r²SCAN run on Au1 Ga1 La2 (space group P21/m) finished: imaginary part of the interband dielectric function at 3 eV = 5.6, imaginary part of the interband dielectric function at 5 eV = 9.2
r²SCAN run on Bi2 Mn3 O2 Sr2 (space group I4/mmm) finished: magnitude of e²qQ/h at the Bi site = 63.6 MHz, highest nuclear quadrupole resonance frequency of bismuth = 10.6 MHz, V_zz(O) = 3.76 ×10²¹ V/m², (V_xx − V_yy)/V_zz at the O site = 0.53, magnitude of e²qQ/h at the O site = 2.33 MHz, highest nuclear quadrupole resonance frequency of oxygen = 0.666 MHz
HSE run on Cl9 K3 Li1 Mn2 (space group P-3m1) finished: magnitude of the largest Mn magnetic moment within atomic spheres = 4.19 Bohr magnetons
r2SCAN+U+rVV10 run on CsTiSnBr6 (space group C2) finished: density of states effective mass for electrons = 7.5 mₑ, effective DOS N_c (T = 300 K) = 5.1e+20 cm^-3, ΔE to next CB (same spin) = 0.04 eV, energy separation to the opposite-spin conduction band minimum = 0.68 eV, valence-band hole effective mass = 5.6 mₑ, hole DOS effective mass = 6.3 mₑ